- rhombohedral Fe6TeO12 (space group R-3), transition: Néel: HSE06 fit to orders paramagnetic Curie temperature θp by energy-mapping analysis with HSE06 -562 K
- monoclinic Ir2PtO6 (space group P2_1/c): DFT-r2SCAN magnetization M 0.00 μB/atom